| compound | system | theory | remark | Fermi level position above the Si0.5Ge0.5 VBM where the stable charge state changes between +1 and 0 [eV] | CTL (+1/0) depth below the Si0.5Ge0.5 CBM [eV] | ε(+1/0) − E_VBM, a-SiO2 [eV] | Ec − E(+1/0), amorphous SiO2 [eV] | Fermi level position above the Si0.5Ge0.5 VBM where the stable charge state changes between 0 and -1 [eV] | CTL (0/-1) depth below the Si0.5Ge0.5 CBM [eV] |
|---|---|---|---|---|---|---|---|---|---|
| interstitial H at the interface between SiO2 and Si0.5Ge0.5(001) strained to the Si lattice | 1.1 Å inside a-SiO2 from interface 2, coordinated by 1 O (q = +1) or 1 Si (q = -1) | HSE | one site in one model; its rebonding leaves an atom further out short of a bond; this method missed its lab check | 0.21 | 0.53 | 4.82 | 2.65 | 0.30 | 0.43 |